Within SevenNet-l3i5 (machine-learned potential), LuZnGe (space group #194) is found to have a formation enthalpy of -0.54 eV/atom. Within rSCAN, Al3BP4 (space group R3m) (remark: doubtful: it includes the strain energy of another functional's geometry) is found to have a formation enthalpy of -0.48 eV/atom. Within GGA-PBEsol, Sc2IrAgAl4 (space group Amm2) is found to have a formation enthalpy of -0.62 eV/atom. PtZn2Al (space group P63/mmc) was studied in HSE (remark: doubtful: it includes the strain energy of another functional's geometry), where its formation enthalpy equals -0.65 eV/atom. Hf$_4$Mn (space group #87) was studied in r²SCAN, where its formation enthalpy equals 0.02 eV/atom. SrLiAs (space group P63/mmc) was studied in r²SCAN, where its formation enthalpy equals -1.22 eV/atom. Within r²SCAN, TiZr$_2$N (space group #71) is found to have a formation enthalpy of -1.07 eV/atom. NiIn4 (space group I41/a) was studied in PET-OMat-S (machine-learned potential), where its formation enthalpy equals -0.05 eV/atom.